Simulation summary

Formula	Symmetry	System	Theory	Remark	Result
Al(CH3)I(ads) → Al(CH3)(ads) + I(ads) on Al-terminated D023-ZrAl3(110)	-	-	harmonic transition-state theory on RPBE//rev-vdW-DF2	no saddle was found on the path	log10 of the backward rate constant in s⁻¹ (300 °C, per site at unit coverages) 10.3
clean (110)-oriented RuAl surface	-	Cl atom (in Cl4Ta; bonded to Ta, and to 2 Ru of the surface) of reacted TaCl5 (split into Cl4Ta (on Al and Ru) and Cl (on Al and Ru)), adsorbed at a surface density of 1.00 × 10¹⁴ per cm²	r²SCAN ΔSCF on r²SCAN+rVV10 geometries	not checked against measurements; other products may be lower	core-level Cl 2p3/2 binding-energy shift (relative to Cl bonded to Ta in gaseous TaCl5, a mean over 5 such atoms, after adding the adsorbate-free surface's work function) -2.51 eV; initial-state part of the Cl 2p3/2 shift (relative to Cl bonded to Ta in gaseous TaCl5, a mean over 5 such atoms, after adding the adsorbate-free surface's work function) 0.07 eV; final-state (screening) part of the Cl 2p3/2 shift (relative to Cl bonded to Ta in gaseous TaCl5, a mean over 5 such atoms, after adding the adsorbate-free surface's work function) -2.58 eV
Ni2Al3	P-3m1	Cd impurity, chemical potentials bounded by the elemental phases or spontaneous vacancy formation, competing compounds not considered	optB86b-vdW on r²SCAN geometries	the same calculation in r2SCAN missed its lab check; this route is in doubt	equilibrium activation energy of diffusion by Ni vacancies, from its most stable site (Ni-rich) 6.18 eV; equilibrium activation energy of diffusion by Al vacancies, from its most stable site (Ni-rich) 2.52 eV; equilibrium activation energy of diffusion by Ni vacancies, from its most stable site (Al-rich) 2.47 eV; equilibrium activation energy of diffusion by Al vacancies, from its most stable site (Al-rich) 3.96 eV
freestanding (112)-oriented tetragonal HfO2 (P42/nmc) thin film with a thickness of 8 cation layers	-	hkl in the 3.6 × 3.6 × 5.2 Å cell setting, 4 H2O/36 Å² adsorbed on each face	r²SCAN+rVV10	not checked against measurements; it may have no barrier to the lower form; only metastable	change from the bulk in the spacing between cation layers 1 and 2 (counted from the surface, mean of both faces) 0.8 %; change from the bulk in the spacing between cation layers 2 and 3 (counted from the surface, mean of both faces) 0.3 %; change from the bulk in the spacing between cation layers 3 and 4 (counted from the surface, mean of both faces) 1.2 %; change from the bulk in the spacing between cation layers 4 and 5 (counted from the surface, mean of both faces) -0.5 %
amorphous In-Ga-Zn oxide (In:Ga:Zn = 2:1:3)	-	O atom (bonded to 1 In, 1 Ga and 2 Zn; 3.23 Å from the defect) at interstitial H (charge -1; as a hydroxyl; nearest metals Zn at 2.4 Å, Ga at 2.5 Å, Ga at 2.5 Å, Ga at 2.6 Å and Zn at 3.3 Å)	r²SCAN	not checked against measurements; a learned potential made the glass; metals trap two of the electrons, and in HSE06 such forms are almost never as stable as charge +1; includes a lasting rearrangement of the glass; without the cell's charged background, about 0.2 eV higher per unit of positive charge; with the core hole its sign may differ	initial-state O 1s binding-energy shift (relative to its element's mean in the defect-free film) 0.07 eV; initial-state O 1s binding-energy shift (relative to the same atom without the defect) -0.04 eV
gaseous Si(OMe)3(Me-amd)	-	name: (N,N'-dimethylacetamidinato)trimethoxysilane	ωB97X-D3(BJ)	-	zero-point energy 7.169 eV
Ta_Sc at the Σ3 (112)[1-10] STGB in L1₂ Al3Sc	-	number of solute atoms per unit GB area = 1.22 nm⁻²	r²SCAN + Landauer transport	this method missed its lab check on pure metals' clean boundaries; may not be converged	specific resistance added to the clean boundary's 0.070 fΩ m²; specific resistance 1.85 fΩ m²; mean electron reflection probability 50.9 %; Landauer conductance per area 0.2758 ×10¹⁵ S/m²
CH3 adsorbed on Co/Si-terminated CoSi(100) precovered with 2.6 acac per nm²	-	1.56 nm² cell, acac: acetylacetonate	rev-vdW-DF2	this method missed its lab check on clean surfaces	adsorption energy (negative if bound) -1.60 eV
Si(001) with an overlayer of Si3N4	-	N atom (bonded to 3 Si at 1.66 to 1.83 Å; 3.4 Å from the defect's centre; 2.5 Å into the amorphous Si3N4 from the interface) at an N vacancy (charge +1; 3.2 Å into the amorphous Si3N4 from the interface) in a stack	HSE06 ΔSCF	atoms' shifts narrowly missed their lab check; one small model of the interface	core-level N 1s binding-energy shift (relative to the mean line inside the amorphous Si3N4 without the defect) 0.74 eV
diamond cubic Si	Fd-3m	Bi-Se pair (Bi_Si–Se_Si), charge 0, spin 1/2, about C3v symmetry, nucleus: Si with 4 Si at 2.36 Å, 4.45 Å from the atom with the most spin, mean of 3 alike	PBEsol on HSE06 geometries	probably depends on the cell's size; the isotropic part lacks core polarization	isotropic ²⁹Si hyperfine coupling a -17.1 MHz; axial ²⁹Si hyperfine coupling b (A∥ = a + 2b) 0.08 MHz
Ar at the Σ5 (001) twist GB in bcc Mo	-	areal solute density 1/0.99 nm⁻²	r²SCAN	not checked against measurements	free-surface segregation energy from a substitutional site in bulk Mo (negative if bound) (solute left where the cleavage finds it) -8.26 eV
bare Al(111) surface	-	N atom (bonded to 2 C and Zr, and to Al of the surface; one of 2 alike) of intact adsorbed Zr(NMe2)4, adsorbed at a surface density of 0.91 × 10¹⁴ per cm²	RPBE ΔSCF on r²SCAN+rVV10 geometries	not checked against measurements	core-level N 1s binding-energy shift (relative to N bonded to 2 C and Zr in gaseous Zr(NMe2)4, after adding the adsorbate-free surface's work function) -0.20 eV
InAs	F-43m	brittle cleavage parallel to the (100) crystallographic plane, complementary In- and As-terminated surfaces, initial interplanar distance 1.53 Å at the cleavage plane	r²SCAN	-	rigid separation energy (at a rigid opening of 1.4 Å) 2.037 J/m²; rigid separation energy (at a rigid opening of 1.9 Å) 2.517 J/m²; rigid separation energy (at a rigid opening of 2.6 Å) 2.800 J/m²; rigid separation energy (at a rigid opening of 3.6 Å) 2.932 J/m²
a-Ga2O3	-	O atom (neighbours Ga at 1.88 Å (which has 5 O), Ga at 1.89 Å (4 O), Ga at 1.95 Å (4 O); 2.91 Å from the defect) at an O vacancy (charge 0; the missing O was bonded to 3 Ga; nearest metals Ga at 2.1 Å, Ga at 2.1 Å, Ga at 2.3 Å, Ga at 3.0 Å and Ga at 3.2 Å)	HSE06 on r²SCAN geometries	such values missed their lab check; a learned potential made the glass	quadrupole coupling C_Q of ¹⁷O 4.62 MHz; field-gradient asymmetry η 0.45
the gas-phase silylation Sc(Me-amd)Cp2 + SiH4 → Sc(SiH3)Cp2 + HMe-amd	-	HMe-amd: N,N'-dimethylacetamidine, Me-amd: N,N'-dimethylacetamidinate	ωB97X-D3(BJ)	-	activation entropy at 298 K and 1 bar (from separated reactants, singlet path) -170.3 J/(mol K); zero-point contribution to the activation enthalpy (from separated reactants, singlet path) 4.4 kJ/mol
beta-Si3N4	-	substitutional Ag impurity at the Si site (Ag_Si), charge -1, spin 1, about Cs symmetry, nucleus: Si with 4 N at 1.67 to 1.74 Å, 3.2 Å from the atom with the most spin	PBEsol on HSE06 geometries	-	net spin on the atom (in its Voronoi cell) 0.005 electrons
bare wurtzite ZnO(10-10)	-	Cl atom (bonded to 2 Zn of the surface) of reacted MoO2Cl2 (split into ClMoO2 (on O and Zn) and Cl (on Zn)), coverage 0.75 per nm²	PBEsol ΔSCF on r²SCAN+rVV10 geometries	not checked against measurements; other products may be lower	core-level Cl 2p3/2 binding-energy shift (relative to Cl bonded to Mo in gaseous MoO2Cl2) -2.92 eV
the aqueous cleavage of the Zr-N bond of ZrF3-NHZr(OH)3 (a cluster model of the oxidised surface of a nitride of Zr) by H2O2 (keeping its O-O bond)	-	3 further explicit waters, etchant at 1 mol/L, a path on which the metal first binds the new group	LC-ωPBE-D3(BJ)/SMD//B3LYP-D4	this method missed its lab check; includes the metal's uptake of water; the metal may hold too few waters; forms with a further bridge, which can be much lower, were left out	Gibbs energy of the product complex relative to the separated reactants (25 °C) -241.6 kJ/mol
Pt(111)-p(2×2)-O with 0.25 ML O in fcc hollow sites	-	reaction RuCp2 → C10H9Ru* + H* (dissociative adsorption), surface supercell of 1.07 nm²	r²SCAN+rVV10	this method missed its lab check on barriers; a higher saddle may lie on the way; its electronic state is in doubt; the saddle covers only a later part of the step; the saddle covers only part of the step	reverse barrier 0.13 eV
gas-phase dissociative ionization e⁻ + SbCl2(NEtMe) → SbCl(NEtMe) + Cl⁺ + 2 e⁻	-	-	PBE0-D3(BJ)//ωB97X-D3(BJ)	not checked against measurements	thermochemical threshold energy at 0 K 16.46 eV
rutile (TiO2)	-	substitutional Re impurity at the Ti site (Re_Ti), charge 0, spin 3/2, about D2h symmetry, nucleus: Ti with 6 O at 1.92 to 2.00 Å, 2.99 Å from the atom with the most spin, mean of 2 alike	r²SCAN on HSE06 geometries	hardly checked against measurements for such a metal; much of the isotropic part may be the PAW potential's error; the orbital term is left out, and may be large; in a test radical the isotropic part was over 25% off the all-electron value	isotropic ⁴⁷Ti hyperfine coupling a -2.58 MHz
amorphous InGaZnO_x (In/Ga/Zn molar ratio 2/3/1)	-	O atom (bonded to 2 In and 2 Ga at 1.83 to 2.30 Å), defect-free, melt-quenched sample 6	r²SCAN with semicore states	such values missed their lab check; a learned potential made the glass; the sign means little, as η is near 1	quadrupole coupling C_Q of ¹⁷O -3.53 MHz
MoSi2	I4/mmm	cleavage fracture on a (001) plane decorated with Mn_Mo substitutional defects, C11b-type structure, Mn coverage 2.44 nm⁻² (1 per 4 in-plane primitive cells), neutral supercell, cut across a 1.33 Å interplanar gap, both faces Si-terminated	r²SCAN	-	traction (at a rigid opening of 0.25 Å) 27.0 GPa; traction (at a rigid opening of 0.45 Å) 33.6 GPa; traction (at a rigid opening of 0.55 Å) 34.2 GPa; traction (at a rigid opening of 0.65 Å) 33.7 GPa; traction (at a rigid opening of 0.9 Å) 30.0 GPa; traction (at a rigid opening of 1.4 Å) 16.8 GPa
freestanding AlN thin film with (0001) orientation and 7 cation layers derived from the wurtzite structure (P63mc)	-	2×2 cell, 3 pairs of OH⁻ (+ face) and H⁺ (− face), 1 Al → Lu per 33 Å² cell, dopants mid-film in the middle layers	one-shot HSE06 on r²SCAN+rVV10 orbitals and geometries	not checked against measurements; sensitive to the arrangement of H; the k-mesh can miss a band edge; 4f levels left out	ionisation energy (polarization's positive face) 6.02 eV; ionisation energy (polarization's negative face) 4.29 eV; electron affinity (polarization's positive face) 2.55 eV; electron affinity (polarization's negative face) 0.82 eV; calculated band gap (counting any surface states) 3.5 eV
gaseous Mn(OH)2	-	name: dihydroxomanganese	G0W0@ωB97X-D3(BJ)//ωB97X-D3(BJ)	not checked against measurements	binding energy of occupied level 7 (counted from the highest, with levels of like energy grouped) 13.0 eV; binding energy of occupied level 8 (counted from the highest, with levels of like energy grouped) 13.3 eV; binding energy of occupied level 9 (counted from the highest, with levels of like energy grouped) 13.7 eV; binding energy of occupied level 10 (counted from the highest, with levels of like energy grouped) 15.5 eV; binding energy of occupied level 11 (counted from the highest, with levels of like energy grouped) 15.8 eV; binding energy of occupied level 12 (counted from the highest, with levels of like energy grouped) 16.4 eV
indium zinc oxide (amorphous, 2 In per 1 Zn)	-	Zn atom (bonded to 4 O; 3.00 Å from the defect) at an O vacancy holding one H (charge -1; as H on metal; the missing O was bonded to 3 In; nearest metals In at 1.9 Å, In at 2.0 Å, In at 2.7 Å, Zn at 3.0 Å and Zn at 3.1 Å)	HSE06 on r²SCAN geometries	such values missed their lab check; a learned potential made the glass; it may ionize in a larger cell; metals trap two of the electrons, and in HSE06 such forms are almost never as stable as charge +1	quadrupole coupling C_Q of ⁶⁷Zn -18.2 MHz
ordered Mg0.75Cd0.25Te	P-43m	substitutional Gd impurity at the Mg site (Gd_Mg), alloy with an ordered atomic arrangement	r²SCAN+rVV10	-	Bader charge of the Gd atom (defect charge +1) 1.77 e; Bader charge of the Gd atom (defect charge -1) 1.68 e
clean alpha-Al2O3 (1-102)	-	ordered monolayer of the alcohol C10H5F17O (R-OH → RO* + H*, R = 1H,1H,2H,2H-perfluorodecyl, H* on a surface anion), areal density 2.05 nm⁻², 1-molecule supercell	rev-vdW-DF2	-	number of gauche bonds in the tails 1 per cell; mean number of bonds to the surface 2 per molecule; bond length from the molecule's O to the surface's Al 1.82 Å; bond length from the molecule's F to the surface's Al 2.16 Å
the gas-phase ion-pair formation e⁻ + NbF4(NHtBu) → NbF4⁻ + NHtBu⁺ (rearranged) + e⁻	-	-	B2GP-PLYP-D3(BJ)//ωB97X-D3(BJ)	not checked against measurements	thermochemical threshold energy at 0 K 6.81 eV
rhombohedral perovskite LaAlO3	-	Hf-vacancy pair (Hf_Al–V_O), lowest formation energy configuration for each q	HSE	rough, as the host's stress is far from linear; the supercell may bias an open shell's anisotropy; a charge isn't stable at this strain; not checked against measurements	change in formation energy at -1% strain under uniaxial stress along [100] in the most favourable orientation (charge -1, Fermi level at the valence band top) -7 meV; change in formation energy at +1% strain under uniaxial stress along [100] in the most favourable orientation (charge -1, Fermi level at the valence band top) -95 meV
clean nickel (111) surface	-	ordered monolayer of the carboxylic acid C12H24O3 (R-COOH → RCOO* + ½ H2, R = 11-hydroxyundecyl), areal density 5.5 nm⁻², 2-molecule supercell	rev-vdW-DF2	not checked against measurements; uncertain by about 0.2 μB	change in the ferromagnetic slab's spin moment on coating 0.2 μB per molecule
reaction Ni(EtCp)* → Ni* + (EtCp)* on Ni/Si-terminated NiSi(010) (axes b < a < c)	-	-	harmonic transition-state theory on optB88-vdW//rev-vdW-DF2	the same calculation in rev-vdW-DF2 missed its lab check on barriers	log10 of the forward rate constant in s⁻¹ (200 °C) 5.9; log10 of the forward rate constant in s⁻¹ (300 °C) 7.1; log10 of the forward rate constant in s⁻¹ (400 °C) 8.0; log10 of the backward rate constant in s⁻¹ (300 °C, per site at unit coverages) 5.3